DFT results

- AuInSn (space group F-43m): HSE (remark: doubtful) electronic density of states near the Fermi level (within about 0.4 eV) 0.267 states/eV per atom
- Y3CuAl3 (space group P-1), neutral Cu-on-Al antisite (next to 3 Cu), 28-atom cell, from the pure elements: LDA (remark: doubtful: it includes the strain energy of another functional's geometry) formation enthalpy 0.97 eV
- Pt2Si (diplatinum silicide) (space group #157), Pb-on-Si substitution (Pb_Si) (site 1 of 2), substituted fraction x = 1/9: HSE electronic density of states near the Fermi level (within about 0.4 eV) 0.140 states/eV per atom
- Sr2AlBiO6 (space group #87), neutral missing Sr atom (v_Sr), 30-atom simulation cell: r²SCAN total spin magnetic moment of the cell 2 μ_B, highest spin moment of any atom 0.176 μ_B
- YIrGa (space group #62), (001)-oriented surface, slab thickness = 7.7 Å: r²SCAN vacuum work function 2.92 eV
- InGa3TeSe3 (space group P3m1), Sb substituting for Se (site 2 of 3), 1 in 12: DSH computed largest energy gap near the Fermi level 0.832 eV, computed E_LUMO − E_HOMO 0.000 eV
- Zr2Se3Te (space group #9), freestanding sheet, 2 ML: HSE06+D3 E_vac − E_CBM 4.99 eV
- Sc2SeS (space group R3m), (11-20) surface, 9.1 Å film: r²SCAN+rVV10 vacuum work function 3.29 eV
- tetragonal lithium yttrium fluoride, (001)-oriented surface, slab thickness = 13.3 Å: HISS (remark: doubtful: it includes the strain energy of another functional's geometry) surface energy γ 0.76 J m⁻²
- Ba7Al13 (space group P-3m1): LDA electronic density of states near the Fermi level (within about 0.4 eV) 0.485 states/eV per atom
- LiZrNiIn (space group #216), Cu-on-Ni substitution (Cu_Ni), substituted fraction x = 1/8: HSE (remark: doubtful) total spin magnetic moment of the cell 0.492 μ_B, highest spin moment of any atom 0.062 μ_B
- Th2NSbO (space group #119): MACE-MPA-0 (machine-learned potential) elastic constant C44 41.72 GPa, Poisson's ratio from the Hill-averaged bulk and shear moduli 0.269, longitudinal wave speed cL in a polycrystal 4.156 km s⁻¹, isotropic aggregate VS 2.336 km s⁻¹, elastic Debye temperature θD 280.8 K
- Hf5Si4 (space group P63/mcm): r²SCAN formation enthalpy -0.76 eV atom⁻¹
- Sr2Pd6CuAg3 (space group P-6m2): GGA-PBEsol electronic density of states near the Fermi level (within about 0.4 eV) 0.425 states/eV per atom, mixing enthalpy with respect to P6/mmm SrPd3Cu2 and P6/mmm SrPd3Ag2 11.89 meV/atom
- Hf2ZrNbS8 (space group Pm), sheet, 2 layers: r²SCAN+D3(BJ) vacuum work function 5.52 eV
- ZnO (zinc(II) oxide) (space group #156), neutral missing Zn atom (v_Zn) (site 1 of 6), supercell of 36 atoms, under oxygen-rich conditions: rev-vdW-DF2 (remark: doubtful: it includes the strain energy of another functional's geometry) formation enthalpy 2.43 eV